Formula  Case  Functional  Remark  Result
low-density a-InGaZnO4 model with ρ = 5.24 g·cm⁻³  O atom (neighbours Ga at 1.83 Å (which has 4 O), Ga at 1.85 Å (4 O), Zn at 1.94 Å (4 O)), defect-free, quenched sample 6, 1 eV broadening, energy scale calibrated to ZnO's measured peak  r2SCAN with half a core hole  not checked against measurements; a learned potential made the glass  peak photoabsorption cross section in the single-peaked O K-edge spectrum 1.38 Mb
amorphous In-Ga oxide (In:Ga = 2:1)  O atom (neighbours Ga at 1.81 Å (which has 4 O), In at 2.05 Å (6 O), In at 2.08 Å (6 O); 3.52 Å from the defect) at an O vacancy (charge +2; the missing O was bonded to 2 In and 1 Ga; nearest metals Ga at 1.9 Å, In at 2.5 Å, In at 2.8 Å, In at 3.2 Å and In at 3.6 Å), 1 eV broadening, energy scale calibrated to ZnO's measured peak  r2SCAN with half a core hole  not checked against measurements; a learned potential made the glass; includes a lasting rearrangement of the glass  O K-edge σ_abs at peak 1 of 2 0.89 Mb; maximum cross-section σ_max of O K-edge absorption peak 2 of 2 1.02 Mb
amorphous indium gallium zinc oxide with an atomic ratio of In:Ga:Zn = 3:2:1  O atom (neighbours Ga at 1.89 Å (which has 4 O), In at 2.06 Å (5 O), In at 2.16 Å (6 O)), defect-free, quenched sample 8, 1 eV broadening, energy scale calibrated to ZnO's measured peak  LAK with a full core hole on r2SCAN geometries  not checked against measurements; a learned potential made the glass  O K-edge σ_abs at peak 1 of 2 0.94 Mb; maximum cross-section σ_max of O K-edge absorption peak 2 of 2 0.76 Mb